When an O atom (bonded to 1 In, 1 Ga and 1 Zn; 2.92 Å from the defect) at an O vacancy holding one H (charge -1; as H on metal; the missing O was bonded to 1 In, 1 Ga and 1 Zn; nearest metals Ga at 1.7 Å, Zn at 1.9 Å, Zn at 2.9 Å, In at 3.2 Å and In at 3.6 Å) in amorphous InGaZnO4 of low density (5.24 g/cm³) is calculated with HSE06 on r²SCAN geometries (remark: such values missed their lab check; a learned potential made the glass; it may ionize in a larger cell; metals trap two of the electrons, and in HSE06 such forms are almost never as stable as charge +1), the quadrupole coupling C_Q of ¹⁷O is 4.71 MHz.